First-principles data

Calculations on Ti3RePd2 intermetallic in P4/mmm with r2SCAN meta-GGA yield a min. optical phonon freq. at Γ (imag. as negative) of 74.07 cm⁻¹.

Calculations on BiAsSe3 in R3m (at 1 GPa) with sX-LDA yield a calculated minimum direct band gap of 0.448 eV.

Calculations on the magnesium cadmium zinc oxide Mg2CdZnO4 in I-42m (+0.8% biaxial strain in the (001) plane) with r2SCAN meta-GGA yield an out-of-plane strain normal to (001) of -1.324 %.

Calculations on NbAsS in Immm with HSE06 hybrid DFT yield an E_f of -0.79 eV per atom.

With PET-OMat-S+D3(BJ) (machine-learned potential), we obtain for In3GaSe2S2 in R3m (-1% biaxial strain in the (0001) plane) (remark: without LO-TO splitting) a top zone-centre optical mode of 291 cm⁻¹.

With MACE-MPA-0 (machine-learned potential), we obtain for GaRbGeCl6 in P312 a B_0 of 14 GPa.

With rVV10, we obtain for Al2SeSCl2 in P-1 a min. optical phonon freq. at Γ (imag. as negative) of 55.61 cm⁻¹.

With HSE06 hybrid DFT, we obtain for the vanadium silicide V5Si in R-3m (remark: doubtful: the cells may differ in a second way, such as a distortion that only some of them made, so their differences needn't come from the stated change; without LO-TO splitting) a top zone-centre optical mode of 524 cm⁻¹.

Calculations on ScZrCu6 intermetallic in P4/mmm with PET-OMat-S (machine-learned potential) (remark: without LO-TO splitting) yield a top zone-centre optical mode of 232 cm⁻¹.

Calculations on the niobium sulfide Nb2S in P4/nmm (+3% uniaxial strain along [110]) with GFN1-xTB (tight binding) (remark: doubtful: it relaxed to a cell whose proportions differ from the given one's by over 8%) yield a N(E) within ~0.2 eV of E_F of 1.453 states/eV per atom, an E_strained − E_unstrained of 7.422 meV atom⁻¹ and a σ_uniaxial (tensile > 0) of 3.912 GPa.

With r2SCAN+D3(BJ), we obtain for 3R-WS2 in R3m (-1.2% uniaxial strain along [1-100]) an E_strained − E_unstrained of 2.042 meV atom⁻¹ and a σ_uniaxial (tensile > 0) of -2.983 GPa.

Calculations on HgScAu2Si2 in P-6m2 (+4.5% biaxial strain in the (0001) plane) with HLE17 yield a N(E) within ~0.2 eV of E_F of 0.322 states/eV per atom.

With r2SCAN meta-GGA, we obtain for Ba4Li3AgSb4 in Imm2 a min. optical phonon freq. at Γ (imag. as negative) of 59.24 cm⁻¹.

With DFT (PBEsol), we obtain for PtRu3GeSi3 in P4mm a V/N of 13.1 Å^3/atom.

Calculations on the barium vanadium palladium oxide BaV2PdO8 in P-3 (+1% biaxial strain in the (11-20) plane) with DFT (PBEsol) yield a V/N of 14.2 Å^3/atom.

With DFT (PBEsol), we obtain for Zn4S2SeTe in I-4 an E_f of -0.66 eV per atom.